Within r2SCAN on HSE06 geometries, Zn on Ga's site next to interstitial F in wurtzite GaN (space group P63mc) (charge -1, spin 1/2, about Cs symmetry, nucleus: Ga with 4 N at 1.95 to 1.96 Å, 2.68 Å from the atom with the most spin) is found to have a nuclear quadrupole coupling constant (NQCC) of gallium-69 of 5.27 MHz and a Voronoi atomic spin population ρ of -0.002 electrons.

Within rev-vdW-DF2, the band of the wag of BH2 bonded to Si and Sn (one mode per cell) at the reacting site after the step BH3(g) → BH2* + H* (at the two atoms of one dimer (bare Si and bare Sn)) on bare silicon (001) surface with a 2×1 reconstruction (2.4 nm² cell) (remark: not checked against measurements; the product may have lower forms) is found to have a surface-normal component of the infrared intensity per cell of 0.1 km/mol.

the conversion of [Ge(OH)6]²⁻ and C6H6O3 to [Ge(C6H5O3)(OH)5]²⁻ and H2O in the aqueous phase (ligand, in any protonation state: maltolate) was studied in ωB97M-V/SMD//B3LYP-D4 with no outer waters (remark: not checked against measurements, and ωB97M-V/SMD's mean absolute error on binding constants is 9.3 log units), where its decadic logarithm of Keq at 25 °C equals 2.0 and its standard Gibbs energy of reaction (ΔrG°) at 25 °C equals -11.2 kJ/mol.

Within PBE0-D4//rev-vdW-DF2, solid Tl(acac) (molecular crystal, space group Iba2, 4 formula units per primitive cell) (remark: the same calculation in rev-vdW-DF2 missed its lab check on differences between like compounds; melting and decomposition are ignored; this method overstates metal-organics' vapor pressures, on average over tenfold; the molecule's bonding changes as it leaves the crystal) is found to have a log₁₀(P_sat/Pa) at 25 °C of -3.7, a log₁₀(P_sat/Pa) at 75 °C of -1.0, a log₁₀(P_sat/Pa) at 125 °C of 1.0, a log₁₀(P_sat/Pa) at 175 °C of 2.5 and a T_sub at a vapor pressure of 1 Torr of 433 K.

Within DFT (r2SCAN), Ni substituting for Ir at the (110) antiphase boundary in IrAl (space group Pm-3m) (with a shift of 1/2[1-11], after sliding sideways from the ideal structure) (remark: not checked against measurements; the reference site may not be converged) is found to have a segregation energy at the site closest to the fault plane (negative = bound) of -0.303 eV.

a near-interface Ge dangling bond with three Ge back-bonds at GeO2/Ge(001) (1.5 Å into the Ge from interface 2, total charge -1, reaction: Ge-H → H in one of that atom's back bonds) was studied in HISS + transition-state theory with a kT/h prefactor (remark: one path at one site in one model; not checked against measurements), where its log10(k_reverse [s⁻¹]) at 125 °C, incl. ZPE equals 9.4 and its log10(k_reverse [s⁻¹]) at 400 °C, incl. ZPE equals 11.1.

Within rev-vdW-DF2, the band of the wag of NH2 bonded to Hf and Si (mixed with the twist of NH2 bonded to Hf and Si; the highest in wavenumber of 4 such; one mode per cell) at the reacting site after the step N-H* + HfBr4 → N-HfBr3* + HBr on β-Si3N4(0001) with 6.0 NH2 and 6.0 NH per nm² (1.5 nm² cell) (remark: not checked against measurements; the product may have lower forms) is found to have a surface-normal component of the infrared intensity per cell of 36 km/mol.

Cl-doped α-Ga2O3 (R-3c) with 2.08% of the O sites substituted (1.3×10²¹ cm⁻³) (periodic array of neutral dopants, at the undoped r2SCAN lattice, no spin-orbit coupling) was studied in TASK on r2SCAN geometries (remark: the same calculation in HSE06 missed its lab check), where its calculated band gap change of the undoped host at the same electron concentration in a jellium background equals -0.036 eV, its conductivity effective mass of the undoped host with an equal electron concentration in jellium equals 0.445 mₑ and its unscreened ωp of the jellium-compensated pristine host at equal electron concentration equals 2.00 eV.